First-principles data

* hydroxylated alpha-Al2O3 (0001) surface with 15.3 bridging OH groups per square nanometre, reaction O-H* + SiH2Cl2 → O-SiH2Cl* + HCl (first ligand exchange), slab model with a 1.37 nm² lateral cell: r2SCAN+rVV10 ZPE(TS) − ZPE(adsorbed state) -0.13 eV, ZPE correction to the apparent activation barrier, measured from the separated reactants -0.11 eV, zero-point energy correction to the adsorption energy before reaction 0.02 eV, ZPE correction to the reaction energy, separated reactants → separated products -0.11 eV
* gas-phase electron–SnOCl collision process yielding the SnCl⁺ fragment ion, a neutral O atom and 2 free electrons: B2GP-PLYP-D3(BJ)//ωB97X-D3(BJ) (remark: not checked against measurements) 0 K thermochemical threshold energy 10.42 eV
* hexagonal intermetallic ScBe5 (space group P6/mmm), structure optimized with r2SCAN: PBEsol + Boltzmann transport with a constant mean free path (remark: the same calculation in r2SCAN missed its lab check) ordinary Hall effect (OHE) coefficient in a weak a-axis magnetic field at 295 K (negative for electrons) 2.23 ×10⁻¹⁰ m³/C, 295 K low-field ordinary Hall coefficient (B along c, electrons negative, holes positive) 0.125 ×10⁻¹⁰ m³/C, ordinary Hall coefficient R_0 in the weak-field limit at 295 K, averaged over directions (negative for electron-like carriers) 1.53 ×10⁻¹⁰ m³/C
* gaseous TiCpF, name: (cyclopentadienyl)fluorotitanium: CCSD(T)//ωB97X-D3(BJ) (remark: not checked against measurements) vertical ionization energy 6.61 eV, adiabatic ionisation energy 6.46 eV, vertical electron affinity EA_v 0.35 eV